DFT results

With HSE06, we obtain for the (010) surface of In2Ga2P3As (Cm) (8.1 Å film) an ionization energy of 5.77 eV.
Calculations on CuAgCo$_2$ (R3m) with HSE12s yield a calculated energy band gap of 0.00 eV.
Calculations on Bi substituting for Sc in BaScO3 (Pm-3m) (1 in 8) with r2SCAN yield a lattice parameter a of 4.181 Å, a ⟨d⟩ from the doped site to its 6 NNs of 2.081 Å and a relative change in volume per atom of 0.416 %.
Calculations on a (10$\bar{1}$0) slab of Al$_5$CuY$_3$ (P$\bar{6}$2m) (6.0 Å film) with HSE06 yield a calculated energy band gap of 0.00 eV.
Calculations on a (10$\bar{1}$0) slab of Ru$_5$W (P$\bar{6}$2m) (4.1 Å film) with TM yield a density of states within about 0.2 eV of the Fermi energy of 1.257 states/eV per atom.
Calculations on ordered Sb$_2$Se$_{0.25}$S$_{1.25}$Te$_{1.5}$ (Cm) with HSE06+D3(BJ) yield a calculated energy band gap of 0.61 eV.
With r2SCAN, we obtain for Al substituting for Co (site 2 of 3) in Ni$_2$Co$_5$Fe$_7$ (P4/mmm) (20% Al) a density of states within about 0.4 eV of the Fermi energy of 0.735 states/eV per atom, a spin polarization near the Fermi level of -61.16 %, a net magnetic moment of the simulation cell (spin only) of 29.14 μB and a maximum local spin moment of 3.205 μB.
Calculations on Cr substituting for Pt in PtLi$_2$H$_6$ (Fm$\bar{3}$m) (1 in 8) with HSE06 yield a calculated largest energy gap near the Fermi level of 3.449 eV, a calculated HOMO-LUMO gap of 0.000 eV, a net magnetic moment of the simulation cell (spin only) of 4 μB and a maximum local spin moment of 2.900 μB.
Calculations on a (001) slab of In$_6$Rh$_5$ (Immm) (13.6 Å film) with PET-MAD-S 1.6 (machine-learned potential) yield a γ$_{surf}$ of 1.19 J/m^2.
Calculations on ordered MgHf$_{0.5}$Ti$_{1.5}$O$_5$ (Cm) with SevenNet-0 (machine-learned potential) yield a B$_0$ of 152 GPa.
Calculations on a neutral vacant Ge site in CaGeO$_3$ (R$\bar{3}$) (40-atom cell) with PBEsol yield a maximum local spin moment of 0.481 μB.
Calculations on the (001) surface of AlSiP3 (Pnma) (6.1 Å film) with r2SCAN yield an E$_{vac}$ − E$_{CBM}$ of 3.91 eV.
With r2SCAN, we obtain for the (010) surface of In2AlSb3 (Pmmn) (11.7 Å film) (remark: doubtful) a density of states within about 0.2 eV of the Fermi energy of 0.314 states/eV per atom.
With r2SCAN, we obtain for a (11$\bar{2}$0) slab of AlCu$_5$AgPt (R3m) (4.2 Å film) a work function Φ of 4.62 eV.
Calculations on ordered Cs$_{0.5}$Rb$_{0.5}$ScS$_2$ (Pm) with HSE06 yield a mean atomic volume of 25.2 Å^3/atom.
With EAM (force field), we obtain for Ni$_3$Fe$_7$ (C2/m) a lowest optical-branch frequency at the BZ center (negative for an imaginary mode) of 64.31 cm⁻¹.
Calculations on a (100) slab of AgLaSrSe$_3$ (P2$_1$/m) (15.3 Å film) with WC yield a calculated direct band gap of 1.341 eV.
With MACE-MPA-0 (machine-learned potential), we obtain for Sr$_2$P (R$\bar{3}$m) a mean atomic volume of 40.9 Å^3/atom.
With r2SCAN+SOC, we obtain for the (110) surface of V4WRu (P4/mmm) (8.4 Å film) (remark: doubtful: it includes the strain energy of another functional's geometry) a γ$_{surf}$ of 3.07 J/m^2.
Calculations on a neutral vacant C site (next to 3 Ti and 3 W) in Ta$_2$WTi$_2$C$_5$ (R3m) (40-atom cell, from the pure elements) with r2SCAN+rVV10+SOC (remark: doubtful: it includes the strain energy of another functional's geometry) yield a ΔE$_f$ of 0.37 eV.
Calculations on Rh$_6$Mg$_5$P (C2/m) with r2SCAN yield a density of states within about 0.4 eV of the Fermi energy of 0.335 states/eV per atom.
Calculations on the (101) surface of Y2ScTe2 (P4/mbm) (12.4 Å film) with r2SCAN yield a γ$_{surf}$ of 0.86 J/m^2.
Calculations on Si substituting for Ge (site 2 of 2) in ordered Cd$_{0.5}$Zn$_{0.5}$GeAs$_2$ (I$\bar{4}$) (1 in 8) with HSE06 yield a calculated largest energy gap near the Fermi level of 0.851 eV and a calculated HOMO-LUMO gap of 0.851 eV.
Calculations on F substituting for O (site 1 of 3) in double perovskite TaAlCa$_2$O$_6$ (1 in 24) with SevenNet-l3i5 (machine-learned potential) yield a ΔE$_{sub}$ of 0.15 eV.
With HSE06, we obtain for a neutral vacant P site (site 2 of 3) in Ga$_3$P$_2$As (C222) (24-atom cell, from the pure elements) (remark: doubtful: it includes the strain energy of another functional's geometry) a ΔE$_f$ of 3.69 eV.
Calculations on Mo substituting for As in Cu$_3$AsS$_4$ (P$\bar{4}$3m) (1 in 4) with HSE06 (remark: doubtful: a missing or small moment may come from starting with too little spin, or none) yield a ΔE$_{sub}$ of -0.69 eV.
Calculations on the (0001) surface of Ir4Ni (R-3m) (10.7 Å film) with LDA yield a calculated energy band gap of 0.00 eV.
With HSE06, we obtain for a neutral vacant Co site in Co$_3$Ru$_3$Mo$_2$ (P$\bar{6}$m2) (24-atom cell, from the pure elements) (remark: doubtful: it includes the strain energy of another functional's geometry) a ΔE$_f$ of 1.73 eV.
With PBEsol, we obtain for a neutral Sc-on-Ga antisite defect (site 1 of 4) in AlGa$_4$ScN$_6$ (P3m1) (36-atom cell, from the pure elements) a ΔE$_f$ of -1.95 eV.
Calculations on a neutral vacant Au site (next to 3 In and 6 Mg) in InAuMg (P$\bar{6}$2m) (27-atom cell) with r2SCAN yield a density of states within about 0.4 eV of the Fermi energy of 0.307 states/eV per atom.
Calculations on Al substituting for B in a sheet of BSe (1 in 32) with PBEsol yield a calculated largest energy gap near the Fermi level of 2.485 eV and a calculated HOMO-LUMO gap of 2.485 eV.
With HSE06, we obtain for Ga$_2$CdSiO$_6$ (P$\bar{3}$m1) a calculated largest energy gap near the Fermi level of 2.060 eV and a calculated HOMO-LUMO gap of 2.060 eV.